DFT results

## InAl₂P₃(11-20) slab (P3m1), 4.0 Å thick layer
DFT-PBE results
E_vac − E_VBM: 5.85 eV

## lonsdaleite germanium, ε_biaxial = -2%, strain plane (0001)
DFT-r2SCAN results
calculated energy of the lowest unoccupied state relative to the highest occupied state: 0.000 eV

## Al5P3As2 (Imm2), (100) surface, 7.9 Å film
vdW-DF-cx results
remark: doubtful: it includes the strain energy of another functional's geometry
surface energy σ: 1.02 J m⁻²

## L10 MnGa(110) slab (P4/mmm), 15.1 Å thick layer
DFT-PBEsol results
surface energy σ: 1.73 J m⁻²

## wittichenite Cu₃BiS₃, Cl_S (site 2 of 3), substitution level 1/12
DFT-PBE results
substitution energy E_sub: 0.29 eV

## AlInGaPSb₂ (P2₁), Si_Ga, substitution level 1/4
DFT-r2SCAN results
a-axis lattice constant: 6.097 angstrom
unit-cell parameter b: 6.084 angstrom
c: 9.526 angstrom
doped-site bond distance d_avg, averaged over the 4 nearest neighbours: 2.624 angstrom
relative change in volume per atom: 0.560 %

## WCr₂P₃ (P-6m2), P_Cr[0], relative to the pure elements, supercell of 24 atoms
DFT-PBEsol results
formation energy: 3.46 eV

## Al₅BN₆ (R3), Ge_B, substitution level 1/4
PBE+D3 results
net spin magnetic moment per cell: 0.999 μB
largest local magnetic moment (spin contribution): 0.231 μB

## gallium bismuthide(001) slab (P4/nmm), 18.8 Å thick layer
DFT-PBEsol results
average nearest-neighbour interatomic distance: 2.916 angstrom
separation of the film's two opposite outermost atomic planes: 17.59 angstrom
smallest interatomic separation: 2.867 angstrom

## eta-Zr₄Ru₂N, Ti_Zr (6-fold site), substitution level 1/16
DFT-r2SCAN results
a-axis lattice constant: 12.31 angstrom
doped-site bond distance d_avg, averaged over the 6 nearest neighbours: 2.628 angstrom
relative change in volume per atom: -1.280 %

## Hf₄Zr₂Ni₃Pt₃Ge₆ (Pmm2)
PET-OMat-S (machine-learned potential) results
mean atomic volume: 18.3 Å³ per atom

## HfZr₃Nb₂C₃N₃ (Pm)
DFT-PBEsol results
E_form: -1.37 eV atom⁻¹

## Cu₂NiSn(100) slab (Ama2), 8.6 Å thick layer
DFT-PBE results
density of electronic states g(E) within roughly 0.2 eV on either side of the Fermi level: 0.507 states/eV per atom

## HfSnSe₂S₂ (Cm)
vdW-DF-cx results
remark: doubtful: it includes the strain energy of another functional's geometry
E_form: -1.04 eV atom⁻¹

## HfZrSn₂S₈ (Pm)
PET-OMAD-S+D3(BJ) (machine-learned potential) results
mean atomic volume: 20.8 Å³ per atom

## Nb₂W₃Mo₂ (R3m), Vac_W[0] (next to 4 Mo, 4 Nb and 6 W), relative to the pure elements, supercell of 28 atoms
DFT-PBE results
remark: doubtful: it includes the strain energy of another functional's geometry
formation energy: 3.18 eV

## palladium, Nᵢ[0], relative to the pure elements, supercell of 27 atoms
vdW-DF-C09 results
remark: doubtful: it includes the strain energy of another functional's geometry
formation energy: 0.53 eV

## Mg₂ZnCd₃O₆ (Cm)
WC results
remark: doubtful: it includes the strain energy of another functional's geometry
alloy formation enthalpy from the P31m parent compounds Mg₅ZnO₆ and ZnCd₅O₆: -3.109 meV/atom

## Ge₂SiN₄ (Cc), Vac_Si[0], 28-atom supercell
DFT-PBE results
net spin magnetic moment per cell: 4 μB

## Sb₂SSeTe, Vac_Te[0] (6-fold site) in a sheet, 20-atom supercell
PBE0@PBE results
remark: doubtful
CBM depth below vacuum: 4.14 eV

## NiSeS(001) slab (P2₁/c), 8.6 Å thick layer
PET-OMat-S (machine-learned potential) results
surface energy σ: 0.22 J m⁻²

## Ga₈P₇As (F-43m)
DFT-PBE results
a-axis lattice constant: 11.07 angstrom

## MoReSe₂S₂, 2D sheet
DFT (LDA) results
remark: doubtful: it includes the strain energy of another functional's geometry
ΔE_mix vs. isostructural 2D MoReS₄ and 2D MoReSe₄: -3.868 meV/atom

## Ag₃In₄ (Amm2)
DFT-PBEsol results
compression modulus: 65 GPa

## Zr₃CN (R3c), Vac_N[0], 30-atom supercell
DFT-r2SCAN results
density of electronic states g(E) within roughly 0.4 eV on either side of the Fermi level: 0.592 states/eV per atom

## zinc oxide(110) slab (F-43m), 9.7 Å thick layer
rigid-ion Morse (force field) results
surface energy σ: 1.29 J m⁻²

## SnSi₃ (R3m)
HSE06@PBE results
calculated band-gap energy: 0.65 eV

## cerium nickel borocarbide(100) slab (I4/mmm), 3.6 Å thick layer
DFT-r2SCAN results
WF: 4.03 eV

## PdInSn(11-20) slab (P3m1), 5.1 Å thick layer
DFT-PBE results
remark: doubtful
density of electronic states g(E) within roughly 0.2 eV on either side of the Fermi level: 0.639 states/eV per atom

## Hf2S (P63/mmc), (10-10) surface, 11.7 Å film
DFT-PBE results
surface energy σ: 2.03 J m⁻²

## anti-CdCl2-type diyttrium carbide(11-20) slab, 8.9 Å thick layer
r²SCAN+rVV10 results
remark: doubtful: it includes the strain energy of another functional's geometry
surface energy σ: 1.57 J m⁻²

## dizirconium silicide(101) slab (I4/mcm), 8.2 Å thick layer
DFT-PBEsol results
average nearest-neighbour interatomic distance: 2.709 angstrom
separation of the film's two opposite outermost atomic planes: 6.647 angstrom
smallest interatomic separation: 2.613 angstrom